{"compound": "Fm-3m Ir(111) on I-42m Ag2BaGeS4(110)", "method": "r2SCAN+rVV10 with HSE06 band edges", "remark": "this method failed a lab check: a barrier's change between two metals on one substrate", "electron barrier [eV]": 0.94, "hole barrier [eV]": 0.68}
{"compound": "ScAu/F-terminated diamond(111) stack", "method": "r2SCAN with HSE06 band edges", "remark": "this method failed its lab check", "electron barrier [eV]": 0.29, "hole barrier [eV]": 5.01}
{"compound": "VIr3/ZnSe(110) stack", "method": "r2SCAN with HSE06 band edges", "remark": "this method failed its lab check", "electron barrier [eV]": 0.61, "hole barrier [eV]": 1.68}
{"compound": "α-Ti3SiC2(0001)/tetragonal AlGaAs2(112) [zincblende (110)] stack", "method": "r2SCAN+rVV10 with HSE06 band edges", "remark": "this method failed a lab check: a barrier's change between two metals on one substrate", "electron barrier [eV]": 0.72, "hole barrier [eV]": 1.03}
{"compound": "Pt3Sn on AlN(000-1)", "method": "r2SCAN with HSE06 band edges", "remark": "this method failed its lab check", "electron barrier [eV]": 3.10, "hole barrier [eV]": 2.51}
{"compound": "Ru/α-Ga2O3(11-20) stack", "method": "r2SCAN with HSE06 band edges", "remark": "this method failed its lab check", "electron barrier [eV]": 1.00, "hole barrier [eV]": 3.63}
{"compound": "Cd(0001) coating on Li3PO4(110)", "method": "r2SCAN+rVV10 with HSE06 band edges", "electron barrier [eV]": 4.66}
{"compound": "ZrPd3/SiGe(100) stack", "method": "r2SCAN with HSE06 band edges", "remark": "this method failed its lab check", "electron barrier [eV]": 0.85, "hole barrier [eV]": 0.19}
{"compound": "body-centered cubic Mo(110)/cubic Si(110) stack", "experiment": "Mo on Si: Schottky barrier for electrons = 0.69 eV (300 K, n-type; average where reported values spread), Schottky barrier for holes = 0.42 eV (p-type diffused guard ring, heavily doped)", "method": "r2SCAN+rVV10 with HSE06 band edges", "remark": "this method failed a lab check: a barrier's change between two metals on one substrate", "electron barrier [eV]": 0.43, "hole barrier [eV]": 0.69}
{"compound": "tetragonal TaRu(101)/orthorhombic ThSe2(100) stack", "method": "r2SCAN+rVV10 with HSE06 band edges", "remark": "this method failed a lab check: a barrier's change between two metals on one substrate", "electron barrier [eV]": -0.14, "hole barrier [eV]": 1.19}
{"compound": "ZrGa2 on H-terminated diamond(110)", "method": "r2SCAN with HSE06 band edges", "remark": "this method failed its lab check", "electron barrier [eV]": 4.96, "hole barrier [eV]": 0.33}
{"compound": "cubic ZrN(100)/tetragonal Zn3P2(001) stack", "method": "r2SCAN+rVV10 with HSE06 band edges", "remark": "this method failed a lab check: a barrier's change between two metals on one substrate", "electron barrier [eV]": 0.88, "hole barrier [eV]": 0.29}